Computed values

crystal, space group, functional, result
monoclinic K₂Cu(C₂O₄)₂·4H₂O, P2₁/c, r2SCAN+rVV10 shifted to the HSE06 gap, refractive index at long wavelengths 1.57; electronic permittivity 2.45; refractive index at 589 nm 1.58; birefringence at long wavelengths 0.199; birefringence at 589 nm 0.218; Abbe number 45
monoclinic NpPO₄, P2₁/c, r2SCAN shifted to the HSE06 gap, refractive index at long wavelengths 1.82; electronic permittivity 3.33; refractive index at 589 nm 1.85; birefringence at long wavelengths 0.027; birefringence at 589 nm 0.028; Abbe number 51
trigonal Rb₃Er(PO₄)₂, P3̄m1, r2SCAN shifted to the HSE06 gap, refractive index at long wavelengths 1.62; electronic permittivity 2.62; refractive index at 589 nm 1.63; birefringence at long wavelengths 0.011; birefringence at 589 nm 0.011; Abbe number 69
monoclinic YInGeS₄, P2₁, r2SCAN+rVV10 shifted to the HSE06 gap, refractive index at long wavelengths 2.57; electronic permittivity 6.63; refractive index at 589 nm 2.80; birefringence at long wavelengths 0.138; birefringence at 589 nm 0.233; onset of direct absorption at 1 per μm 2.49 eV
monoclinic CsLuW₂O₈, P2/c, r2SCAN shifted to the HSE06 gap, refractive index at long wavelengths 1.99; electronic permittivity 3.96; refractive index at 589 nm 2.03; birefringence at long wavelengths 0.050; birefringence at 589 nm 0.059; Abbe number 33
Cu8SiS6, Pmn21, r2SCAN shifted to the HSE06 gap, refractive index at long wavelengths 2.88; electronic permittivity 8.32; refractive index at 589 nm 3.24; birefringence at long wavelengths 0.065; birefringence at 589 nm 0.055; onset of direct absorption at 1 per μm 2.09 eV
GdNpPO, Pmc21, r2SCAN shifted to the HSE06 gap, refractive index at long wavelengths 4.21; electronic permittivity 17.7; refractive index at 589 nm 2.51; birefringence at long wavelengths 1.417; birefringence at 589 nm 0.458; onset of direct absorption at 1 per μm 0.55 eV
Pb2HgO2I2, C2/m, r2SCAN+rVV10 shifted to the HSE06 gap, refractive index at long wavelengths 2.49; electronic permittivity 6.19; refractive index at 589 nm 2.65; birefringence at long wavelengths 0.192; birefringence at 589 nm 0.245; Abbe number 11
monoclinic Ra₂AlAmO₅, P2₁, r2SCAN shifted to the HSE06 gap, refractive index at long wavelengths 2.03; electronic permittivity 4.14; refractive index at 589 nm 2.26; birefringence at long wavelengths 0.232; birefringence at 589 nm 0.492; onset of direct absorption at 1 per μm 2.60 eV
tetragonal NaLi₄I₅, I4/mmm, r2SCAN+rVV10 shifted to the HSE06 gap, refractive index at long wavelengths 1.98; electronic permittivity 3.92; refractive index at 589 nm 2.04; birefringence at long wavelengths 0.001; birefringence at 589 nm 0.001; Abbe number 25
C5H9N2O8Sm, C2221, r2SCAN+rVV10 shifted to the HSE06 gap, refractive index at long wavelengths 1.58; electronic permittivity 2.49; refractive index at 589 nm 1.59; birefringence at long wavelengths 0.064; birefringence at 589 nm 0.066; Abbe number 50
RbAgZnSe2, Cmme, r2SCAN+rVV10 shifted to the HSE06 gap, refractive index at long wavelengths 2.31; electronic permittivity 5.34; refractive index at 589 nm 2.46; birefringence at long wavelengths 0.092; birefringence at 589 nm 0.119; onset of direct absorption at 1 per μm 3.15 eV
trigonal NaInPaBr₆, P3̄1c, r2SCAN+rVV10 shifted to the HSE06 gap, refractive index at long wavelengths 1.83; electronic permittivity 3.35; refractive index at 589 nm 1.87; birefringence at long wavelengths 0.000; birefringence at 589 nm 0.001; Abbe number 26
monoclinic Tl₂Ca₂US₆, C2/m, r2SCAN+rVV10 shifted to the HSE06 gap, refractive index at long wavelengths 2.44; electronic permittivity 5.97; refractive index at 589 nm 2.66; birefringence at long wavelengths 0.122; birefringence at 589 nm 0.168; onset of direct absorption at 1 per μm 2.65 eV
trigonal NaLiCeBr₆, P3̄1c, r2SCAN+rVV10 shifted to the HSE06 gap, refractive index at long wavelengths 1.95; electronic permittivity 3.81; refractive index at 589 nm 2.10; birefringence at long wavelengths 0.028; birefringence at 589 nm 0.039; onset of direct absorption at 1 per μm 2.72 eV
monoclinic C₂P₄O₄S₄F₄, P2/c, r2SCAN+rVV10 shifted to the HSE06 gap, refractive index at long wavelengths 1.80; electronic permittivity 3.24; refractive index at 589 nm 1.84; birefringence at long wavelengths 0.109; birefringence at 589 nm 0.126; Abbe number 27
AgScW2O8, P1, r2SCAN shifted to the HSE06 gap, refractive index at long wavelengths 2.18; electronic permittivity 4.76; refractive index at 589 nm 2.26; birefringence at long wavelengths 0.188; birefringence at 589 nm 0.217; Abbe number 21
rhombohedral K₇BaY₂B₁₅O₃₀, R32, r2SCAN shifted to the HSE06 gap, refractive index at long wavelengths 1.54; electronic permittivity 2.37; refractive index at 589 nm 1.55; birefringence at long wavelengths 0.007; birefringence at 589 nm 0.008; Abbe number 70
monoclinic Rb₃TbY₂S₆, C2/m, r2SCAN+rVV10 shifted to the HSE06 gap, refractive index at long wavelengths 2.14; electronic permittivity 4.58; refractive index at 589 nm 2.24; birefringence at long wavelengths 0.082; birefringence at 589 nm 0.102; Abbe number 16
tetragonal Hf₂RuPdBi₂, I4̄2d, r2SCAN shifted to the HSE06 gap, refractive index at long wavelengths 4.43; electronic permittivity 19.6; refractive index at 589 nm 5.17; birefringence at long wavelengths 0.034; birefringence at 589 nm 0.168; onset of direct absorption at 1 per μm 0.61 eV
rhombohedral RbAgPb₂Br₆, R3, r2SCAN shifted to the HSE06 gap+SOC, refractive index at long wavelengths 2.15; electronic permittivity 4.60; refractive index at 589 nm 2.34; birefringence at long wavelengths 0.008; birefringence at 589 nm 0.009; onset of direct absorption at 1 per μm 2.42 eV
rhombohedral Na₃Np₃GeS₈, R3̄m, r2SCAN shifted to the HSE06 gap, refractive index at long wavelengths 2.85; electronic permittivity 8.10; refractive index at 589 nm 2.37; birefringence at long wavelengths 0.931; birefringence at 589 nm 0.487; onset of direct absorption at 1 per μm 0.95 eV
monoclinic Na₄CuPd₃O₈, C2/m, r2SCAN shifted to the HSE06 gap, refractive index at long wavelengths 2.42; electronic permittivity 5.88; refractive index at 589 nm 2.67; birefringence at long wavelengths 0.471; birefringence at 589 nm 0.715; onset of direct absorption at 1 per μm 2.61 eV
rhombohedral LaBr₂F, R3m, r2SCAN+rVV10 shifted to the HSE06 gap, refractive index at long wavelengths 1.87; electronic permittivity 3.51; refractive index at 589 nm 1.91; birefringence at long wavelengths 0.005; birefringence at 589 nm 0.004; Abbe number 32
monoclinic bismuth selenoiodide, P2₁/m, r2SCAN+rVV10 shifted to the HSE06 gap, refractive index at long wavelengths 3.00; electronic permittivity 8.99; refractive index at 589 nm 3.53; birefringence at long wavelengths 0.223; birefringence at 589 nm 0.363; onset of direct absorption at 1 per μm 2.26 eV
Li2NbI6, R-3, r2SCAN+rVV10 shifted to the HSE06 gap, refractive index at long wavelengths 2.56; electronic permittivity 6.55; refractive index at 589 nm 2.78; birefringence at long wavelengths 0.148; birefringence at 589 nm 0.399; onset of direct absorption at 1 per μm 1.16 eV
monoclinic C₁₂H₈CuN₂O₄, C2/c, r2SCAN+rVV10 shifted to the HSE06 gap, refractive index at long wavelengths 1.77; electronic permittivity 3.13; refractive index at 589 nm 1.80; birefringence at long wavelengths 0.428; birefringence at 589 nm 0.464; Abbe number 32
orthorhombic CaCuScSeS₂, Cmcm, r2SCAN shifted to the HSE06 gap, refractive index at long wavelengths 2.64; electronic permittivity 6.96; refractive index at 589 nm 2.90; birefringence at long wavelengths 0.154; birefringence at 589 nm 0.221; onset of direct absorption at 1 per μm 1.91 eV
monoclinic CsTlCoCl₆, C2, r2SCAN+U+rVV10 shifted to the HSE06 gap, refractive index at long wavelengths 1.77; electronic permittivity 3.13; refractive index at 589 nm 1.82; birefringence at long wavelengths 0.037; birefringence at 589 nm 0.050; Abbe number 20
monoclinic Na₃NiPd₃O₈, C2/m, r2SCAN+U shifted to the HSE06 gap, refractive index at long wavelengths 2.46; electronic permittivity 6.03; refractive index at 589 nm 2.81; birefringence at long wavelengths 0.482; birefringence at 589 nm 0.838; onset of direct absorption at 1 per μm 2.12 eV
rhombohedral BiAlF₆, R3̄, r2SCAN shifted to the HSE06 gap+SOC, refractive index at long wavelengths 1.59; electronic permittivity 2.54; refractive index at 589 nm 1.61; birefringence at long wavelengths 0.000; birefringence at 589 nm 0.000; Abbe number 40
rhombohedral Fr₂NaRh₃F₁₂, R3̄m, r2SCAN shifted to the HSE06 gap, refractive index at long wavelengths 1.70; electronic permittivity 2.88; refractive index at 589 nm 1.74; birefringence at long wavelengths 0.060; birefringence at 589 nm 0.093; Abbe number 19